compound, space group, case, functional, "ω_harm (64-site cell, 1 k-point) [1/cm]"
diamond cubic Si, Fd-3m, "B on Si's site next to N on Si's site, charge 0, C3v symmetry, local vibrational mode: the highest of 2, 2-fold degenerate", HSE06 at r2SCAN's lattice, 704